DFT results

With DFT-r2SCAN, we obtain for Y2Ga2Se [R-3m] an E_form of -1.34 eV/atom.
With r2SCAN+rVV10, we obtain for BaSrMgAs2 [Cmc2_1] an energy separation ΔE to the next valence band of 0.00 eV.